compound, case, functional, remark, unit-cell parameter a [Å], b lattice parameter [Å], lattice constant c [Å]
Pca2₁ ZrO2 with Ba on 6.25% and Nb on 12.5% of the cation sites, "fully relaxed Zr26Nb4Ba2O64 supercell, one special quasi-random structure", DFT-LDA, not checked against measurements, 5.243, 5.051, 5.049